Computed values

transition-state theory on optB88-vdW//r²SCAN+rVV10 (no better than guessing on published processes) gives the initial uptake of bis(ethylcyclopentadienyl)ruthenium after the inhibitor benzaldehyde (100 Pa; a layer with a one-molecule gap in each cell wherever it stays) on bare Ru(0001) vs. amorphous Si3N4, NH2 and NH densities 4.3 and 4.3 nm⁻² (precursor pressure of 10 Pa) (remark: r2SCAN+rVV10 missed its lab check on sticking probabilities; first steps on ideal surfaces, not a film's selectivity; one patch of a glass that a learned potential made; the slab has a lower form; this approach missed its lab check on selectivity; uptake on Ru(0001) may be too high; uptake on Si3N4 is rough) a log10 of the uptake rate on Ru(0001) over that on Si3N4 (150 °C) of 20.4, a log10 of the uptake rate on Ru(0001) over that on Si3N4 (250 °C) of 17.4 and a log10 of the uptake rate on Ru(0001) over that on Si3N4 (350 °C) of 14.9.